Q: What does r2SCAN + T-matrix and Boltzmann transport give for the aluminum interstitial (Al_i) in periclase (magnesium oxide) (charge +3, no free-carrier scattering, 1e20 defects/cm³) (remark: this method missed its lab check on dopants that give free carriers; the defect's scattering is probably a little low)?
A: The mode-averaged phonon-defect scattering rate at ν = 2 THz is 80 ns⁻¹, the mode-averaged phonon-defect scattering rate at ν = 3 THz is 370 ns⁻¹, the mode-averaged phonon-defect scattering rate at ν = 4 THz is 690 ns⁻¹, the mode-averaged phonon-defect scattering rate at ν = 6 THz is 290 ns⁻¹, the mode-averaged phonon-defect scattering rate at ν = 8 THz is 250 ns⁻¹ and the mode-averaged phonon-defect scattering rate at ν = 12 THz is 330 ns⁻¹.

Task: estimate the B2GP-PLYP-D3(BJ)//ωB97X-D3(BJ) result for gaseous MoO(OMe)2 (name: dimethoxooxomolybdenum) (remark: not checked against measurements; a ground state's spin is unsure).
Answer: ionization energy without geometry relaxation 7.11 eV, AIE 7.01 eV, VEA 0.26 eV and EA_ad 0.91 eV

Q: What does r2SCAN ΔSCF on r2SCAN+rVV10 geometries give for an N atom (in N2, which has no bond to the surface; bonded to N; one of 2 alike) of reacted N2O (split into N2 (with no bond to the surface) and O (on Si)) on (2×1)-reconstructed Si(100) surface with one Si–OH and one Si–H per dimer, all Si–OH on the same side of the row (coverage 0.85 per nm²) (remark: other products may be lower; less sure, as electrons probably drifted into a level that the hole pulls down; a charge-transfer final state, so the main line may lie higher)?
A: The N 1s binding energy (referenced to the vacuum level of the adsorbate-free surface, calibrated to one measured line) is 405.78 eV.

Q: What does r2SCAN+rVV10//rev-vdW-DF2 give for adsorbed Ti(NH2)(HI)I on N/Ti-terminated TiN(100) (remark: the same calculation in rev-vdW-DF2 missed its lab check; some starts fell apart, so it may be short-lived)?
A: The formation energy (reference phases: Ti(s), HI(g), NH3(g), H2(g)) is -3.84 eV.

Task: estimate the r2SCAN result for polar orthorhombic (Pca21) HfO2 with Sr on 6.25% of the cation sites and compensating vacancies on 3.12% of the O sites ((111) film at 0% biaxial strain, one quasi-random Hf30Sr2O62 cell, single domain, axis 1 the long one and 3 along the polarization as counted from fluorite) (remark: not checked against measurements).
Answer: stiffness coefficient C11 346 GPa, stiffness coefficient C22 358 GPa, stiffness coefficient C33 367 GPa, stiffness coefficient C23 118 GPa, stiffness coefficient C13 105 GPa and stiffness coefficient C12 131 GPa

Task: estimate the LC-ωPBE result for a Si dangling bond (backed by two O and one Ge) near the interface of SiO2 on Ge(001) (1.1 Å into the amorphous SiO2 from interface 2, total charge 0, reaction: Si• + H2O → Si-OH + H) (remark: one path at one site in one model; the bonds that change differ from those named; the released atom ends up bonded, not free; an end point may not be fully relaxed; more than one step, with one saddle converged; not checked against measurements).
Answer: relative energy of the transition state (zero: separated neutral dangling bond and H2O gas molecule) 0.46 eV

Q: What does PBE0-D3(BJ)//ωB97X-D3(BJ) give for the gas-phase electron-impact dissociative ionization e + Ti(NH2)2 → Ti(NH2)⁺ + NH2 + 2e (remark: not checked against measurements)?
A: The 0 K thermochemical limit for the reaction is 10.23 eV.

Task: estimate the r2SCAN + T-matrix and Boltzmann transport result for a substitutional bismuth atom (Bi_C) in C (carbon) [Fd-3m] (charge +1, no free-carrier scattering, 1e20 defects/cm³) (remark: this method missed its lab check on dopants that give free carriers).
Answer: LTC at 300 K with the defect modelled solely by its mass difference ΔM 488 W m⁻¹ K⁻¹ and κL (300 K, defect IFC perturbation only) 839 W m⁻¹ K⁻¹

Task: estimate the DD-r2SCAN result for substitutional phosphorus on the oxygen site (P_O) in low quartz (silica) (in its lowest form at each charge) (remark: the supercell may bias an open shell's anisotropy; not checked against measurements).
Answer: dE_f/dε for biaxial strain in the (001) plane, tension positive, q = 0 -115 meV/%, strain derivative of the defect formation energy for uniaxial stress along [100] (tensile strain positive), charge state 0, minimum over defect orientations -87 meV/% and maximum ∂E_form/∂ε over orientations, uniaxial tension along [100] with lateral relaxation, charge state 0 -29 meV/%

Q: What does rev-vdW-DF2 give for As(NMe2)3 adsorbed on bare Cu(111) (coverage 1.14 per nm², intact) (remark: the same calculation in r2SCAN+rVV10 missed its lab check)?
A: The Ead (negative values indicate attraction to the surface) is -1.23 eV.

Task: estimate the r2SCAN on r2SCAN+rVV10 geometries result for the reaction Zr-O + H2O → Zr-OH + H-O of one molecule with one Zr-O bond in amorphous ZrO2 (at one 2.01 Å bond picked for a low transition state, with the attacked Zr bonded to 7 O, and the leaving O to 2 Zr at an angle of 150° to the bond) (remark: the same calculation in r2SCAN+rVV10 missed its lab check on reaction energies; a learned potential made the glass; other bonds change too; the search is unsure in glasses with a metal; the molecule falls apart with next to no barrier; the attacked bond doesn't fully break).
Answer: ΔE_rxn (vs. free molecule + empty glass, negative = favourable) -0.41 eV

Q: What does HSE06-D3(BJ)//r2SCAN+rVV10 give for the reaction N-H* + Ru(EtCp)(dmpd) → N-Ru(EtCp)* + Hdmpd (Ru(EtCp)(dmpd) = (2,4-dimethylpentadienyl)(ethylcyclopentadienyl)ruthenium) at a full inhibitor layer of acetylacetone (enol) (bound by Hacac + NH2* → C5H7O2* + NH3; 3.4 per nm²), less one molecule per cell, on a-Si3N4 with an areal density of 4.3 per nm² for NH2 and 4.3 per nm² for NH (1.16 nm² cell) (remark: not checked against measurements; a higher saddle may lie on the way; from a constrained structure, not a true saddle; its edge-sharing tetrahedra may be unusually reactive; one patch of a glass that a learned potential made; the constraint may raise the top; the slab has a lower form)?
A: The TS energy relative to separated reactants is 2.33 eV and the ΔETS, inhibited minus uninhibited surface, each at its best site is 2.09 eV.

Q: What does rev-vdW-DF2 give for N-adsorbed IrSi(011) (Si termination, axis order b < a < c) (1.57 nm² cell) (remark: the surface itself rearranges; lies above a mixture of thinner and denser layers in rev-vdW-DF2)?
A: The work function for an areal density of 2.5 adsorbates per nm² is 5.24 eV, the Δq_Bader per adsorbate (mean, negative for electron gain) at 2.5 nm⁻² is -1.66 e, the work function for an areal density of 5.1 adsorbates per nm² is 5.47 eV and the Δq_Bader per adsorbate (mean, negative for electron gain) at 5.1 nm⁻² is -1.54 e.

Task: estimate the r2SCAN+rVV10 on rescaled rev-vdW-DF2 geometries result for interstitial fluorine just below the aluminum-terminated (001) surface of θ-phase CuAl2 (the most weakly bound atom of an adsorbed layer of 9.6 F atoms/nm² (7 per cell), with the others left on the surface, most stable site up to 2.15 Å deep) (remark: the same calculation in rev-vdW-DF2 missed its lab check on pure metals; the layer reconstructs the surface, and other reconstructions may be lower; a whole plane shifted sideways, so it may depend on the slab's size; metastable, as a structure with a displaced host atom lies lower).
Answer: energy with respect to surface-adsorbed F 1.20 eV

Task: estimate the ωB97M-V//ωB97X-D3(BJ) result for gaseous ZnEt2(PMe3) (name: diethyl(trimethylphosphine)zinc) (remark: not checked against measurements).
Answer: ionization energy without geometry relaxation 7.76 eV and AIE 6.75 eV

Q: What does G₀W₀@r2SCAN + r2SCAN relaxation energies give for substitutional carbon on the oxygen site (C_O) in cuprite cuprous oxide (remark: spin-orbit coupling matters here, and is left out; a charge may not be stable; the carriers probably lie mostly on the host's atoms; a doubtful quasiparticle; not converged with the cell's size; not checked against measurements)?
A: The (2+/1+) charge transition level above the VBM is -0.18 eV and the (1+/0) charge transition level above the VBM is 0.04 eV.

Task: estimate the scalar-relativistic r2SCAN result for an isolated pair of neutral Ar and V atoms (lowest electronic state found).
Answer: relative energy E_rel of the second-lowest vs. the lowest electronic configuration found at 1.5 Å 0.14 eV, relative energy E_rel of the second-lowest vs. the lowest electronic configuration found at 1.6 Å 0.23 eV, relative energy E_rel of the second-lowest vs. the lowest electronic configuration found at 1.8 Å 0.38 eV, relative energy E_rel of the second-lowest vs. the lowest electronic configuration found at 2 Å 0.50 eV, relative energy E_rel of the second-lowest vs. the lowest electronic configuration found at 2.2 Å 0.40 eV and relative energy E_rel of the second-lowest vs. the lowest electronic configuration found at 2.4 Å 0.28 eV

Q: What does HISS give for an N dangling bond (backed by two Si) with S in place of the N near the interface of Si4O5N2 on Si(001) (3.7 Å into the amorphous Si4O5N2 from interface 2) (remark: one site in one model; shallow levels aren't counted)?
A: The stable charge state throughout the Si band gap is 0.00 e.

Q: What does PBEsol ΔSCF on r2SCAN+rVV10 geometries give for a C atom (bonded to H and 2 C; one of 2 alike) of gaseous pyrrole (isolated molecule)?
A: The C 1s binding energy (referenced to the vacuum level, calibrated to one measured line) is 289.98 eV and the C 1s BE shift from C with 4 bonded H neighbors in CH4 vapor is -0.86 eV.

Q: What does ωB97X-D3(BJ) give for gaseous SiMeCl3 (name: trichloro(methyl)silane)?
A: The Hirshfeld charge of the silicon atom is 0.36 e, the Hirshfeld partial charge on the methyl (Me) ligand is -0.04 e and the net charge on each Cl atom from Hirshfeld population analysis is -0.11 e.

Task: estimate the r2SCAN+rVV10 result for one N2 molecule in amorphous sp² network of BN (at one cell's lowest site, centred 3.13 Å from the nearest atom of the undisturbed glass, closest contact N to B 2.97 Å, at rest) (remark: the glass is a bond-switching model; for the intact gas, which may also react with the glass).
Answer: molecular Bader charge -0.04 e, intramolecular bond length 1.113 Å, Δr_max of the host atoms 0.04 Å and strain energy stored in the glass 0.01 eV

Task: estimate the optB88-vdW//rev-vdW-DF2 result for CH2(ads) on CH3-precovered Ir(111) with a CH3 areal density of 7.8 × 10^14 cm⁻² (1.03 nm² cell) (remark: the same calculation in rev-vdW-DF2 missed its lab check on clean surfaces; the layer rearranges into a higher form than its reference, and a lower one may exist; an adsorbed state may be short-lived).
Answer: formation energy referenced to gas-phase CH4 and H2 1.71 eV and adsorption energy relative to that on the clean surface (positive = destabilized) 1.03 eV

Q: What does transition-state theory on rev-vdW-DF2//r2SCAN+rVV10 give for the reaction Hf(NMe2)4 → C8H23HfN4* + H* (by C-H scission; Hf(NMe2)4 = tetrakis(dimethylamido)hafnium) at a full inhibitor layer of isopropanol (bound by iPrOH → C3H7O* + ½ H2; 4.0 per nm²), less one molecule per cell, on bare tungsten(110) (1.48 nm² cell, gas at 10 Pa) (remark: not checked against measurements; assumes that the H is carried off; from a constrained structure, not a true saddle; with estimated vibrations)?
A: The log10 of the net turnover frequency in s⁻¹ at 150 °C, neglecting competing reactions is -10.6, the log10 of the net turnover frequency in s⁻¹ at 250 °C, neglecting competing reactions is -9.9 and the log10 of the net turnover frequency in s⁻¹ at 350 °C, neglecting competing reactions is -9.3.

Task: estimate the HSE06-D3(BJ) on r2SCAN+rVV10 geometries result for a bilayer of GaSe-type In2SSe (Se-In-In-S from the bottom) on InSe in AbbA AccA stacking (sites lettered from the bottom, anions in capitals, strained to a common lattice) (remark: not checked against measurements; sensitive to the layer spacing, which this method didn't relax).
Answer: energy relative to AbbA BaaB stacking 125.16 meV per unit cell